Computed values

orthorhombic Cd3 Hg1 Se2 Te2 [Cmm2, #35], Sb_Te, 1 of 8 replaced
functional: LAK
remark: doubtful: it includes the strain energy of another functional's geometry
substitution energy: 1.57 eV

tetragonal Cd1 In2 O4 [I41/amd, #141], Te_Cd, 1 of 4 replaced
functional: HSE
remark: doubtful: it includes the strain energy of another functional's geometry
substitution energy: 3.11 eV

orthorhombic In1 S1 Te1 [Cmcm, #63], Bi_Te, 1 of 12 replaced
functional: r2SCAN+D4+SOC
remark: doubtful: it includes the strain energy of another functional's geometry
substitution energy: 0.38 eV

orthorhombic Cl1 I2 Zr1 [Ama2, #40], Hf_Zr, 1 of 8 replaced
functional: optB86b-vdW
remark: doubtful: it includes the strain energy of another functional's geometry
substitution energy: 0.31 eV

HfCoNiSi3 [R3m], Au substituting for Ni, 1 in 4
functional: HSE
substitution energy: 0.98 eV

Co2ZrSi2 [I4/mmm], Mo substituting for Co, 1 in 10
functional: BLYP
remark: doubtful: it includes the strain energy of another functional's geometry
substitution energy: 1.69 eV

wolframite-type MgMoO4 [P2/c, #13], Pd_Mo, 1 of 4 replaced
functional: SCAN+rVV10
remark: doubtful: it includes the strain energy of another functional's geometry
substitution energy: 9.01 eV

W3Si5C8 [Pm], Sn substituting for C (site 6 of 8), 1 in 16
functional: r²SCAN
remark: doubtful: the cells may differ in a second way, such as a distortion that only some of them made, so their differences needn't come from the stated change
substitution energy: 3.69 eV

MgNi2IrO6 [R3], Pt substituting for Ni (site 1 of 2), 1 in 8
functional: r2SCAN+rVV10
remark: doubtful: it includes the strain energy of another functional's geometry
substitution energy: 2.38 eV

hexagonal Ag3 Ga2 Sr1 [P6/mmm, #191], Pb_Ga, 1 of 12 replaced
functional: r²SCAN
substitution energy: 0.56 eV

rhombohedral In2 La1 Mg1 Pd4 [R-3m, #166], Pb_Mg, 1 of 4 replaced
functional: r²SCAN
substitution energy: 1.56 eV

trigonal Hf3 S1 Se9 Zr2 [P3m1, #156], Bi_Se (site 1 of 9), 1 of 36 replaced
functional: r²SCAN
remark: doubtful: it includes the strain energy of another functional's geometry
substitution energy: 2.83 eV

chalcopyrite CuAlS2, Ni_Al, 1 of 8 replaced
functional: MACE-MPA-0 (machine-learned potential)
substitution energy: 2.35 eV

trigonal Mg1 Se1 Te5 Zn5 [P3m1, #156], Sb_Mg, 1 of 4 replaced
functional: HSE
remark: doubtful: it includes the strain energy of another functional's geometry
substitution energy: 4.33 eV

tetragonal Ni1 Pt3 Si4 Zr2 [P-4m2, #115], Zn_Ni, 1 of 4 replaced
functional: GGA-PBEsol
substitution energy: 0.99 eV

Ca2TiRh4As3 [P-4m2], Sb substituting for As (4-fold site), 1 in 9
functional: rev-vdW-DF2
remark: doubtful: it includes the strain energy of another functional's geometry
substitution energy: 0.63 eV

monoclinic Cu1 Sc1 Se2 [P2/m, #10], Te_Se (next to 2 Cu and 3 Sc), 1 of 16 replaced
functional: MACE-MPA-0 (machine-learned potential)
substitution energy: 0.70 eV

Ga5Al3P3As5 [P3m1], In substituting for Ga (site 1 of 5), 1 in 15
functional: HSE
remark: doubtful: it includes the strain energy of another functional's geometry
substitution energy: 0.25 eV

cubic Ni4 U1 Zn1 [F-43m, #216], Co_Ni, 1 of 16 replaced
functional: MACE-MPA-0 (machine-learned potential)
substitution energy: 0.30 eV

tetragonal Ag3 Ba1 Sn1 [I4mm, #107], Cu_Ag (5-fold site), 1 of 15 replaced
functional: HSE
remark: doubtful: it includes the strain energy of another functional's geometry
substitution energy: 0.24 eV

monoclinic ZrO2 [P21/c], Cd substituting for Zr, 1 in 8
functional: optB86b-vdW
remark: doubtful: it includes the strain energy of another functional's geometry
substitution energy: 11.05 eV

tetragonal Br1 Cs2 Hf1 I5 [I4mm, #107], Sr_Cs, 1 of 8 replaced
functional: r2SCAN+rVV10
substitution energy: 0.87 eV

orthorhombic As4 Cd2 Ge1 [Pnma, #62], In_Ge, 1 of 4 replaced
functional: DFT-LDA
remark: doubtful: it includes the strain energy of another functional's geometry
substitution energy: 0.28 eV

thortveitite-type Sc2Ge2O7, Sn_Sc, 1 of 6 replaced
functional: r²SCAN
substitution energy: 6.80 eV

tetragonal Ba1 K1 O6 Ta2 [I4/mmm, #139], C_O, 1 of 18 replaced
functional: r2SCAN+D3(BJ)
substitution energy: 6.27 eV

tetragonal Ag2 Cd1 Sn1 Te4 [I-42m, #121], I_Te, 1 of 16 replaced
functional: HSE
remark: doubtful: it includes the strain energy of another functional's geometry
substitution energy: 0.44 eV

rhombohedral Be1 Te1 [R-3m, #166], As_Te, 1 of 26 replaced
functional: TM
remark: doubtful: it includes the strain energy of another functional's geometry
substitution energy: 0.83 eV

cubic Cr1 Rh3 [Pm-3m, #221], Cd_Cr, 1 of 8 replaced
functional: r²SCAN
remark: doubtful: it includes the strain energy of another functional's geometry
substitution energy: 0.87 eV

Ga4AlAs5 [I-4], Sn substituting for Al, 1 in 4
functional: PET-OMat-S+D3(BJ) (machine-learned potential)
substitution energy: 1.04 eV

orthorhombic Hf4 Ti1 Zr3 [Pmn21, #31], Y_Zr (site 1 of 2), 1 of 12 replaced
functional: PET-MAD-S 1.6 (machine-learned potential)
substitution energy: 0.40 eV

LaLuCu2O2Se2 [P4mm], F substituting for O, 1 in 8
functional: GGA-PBEsol
substitution energy: 0.86 eV

alpha-NbPd3, Ca_Nb, 1 of 9 replaced
functional: MACE-MPA-0 (machine-learned potential)
substitution energy: -0.03 eV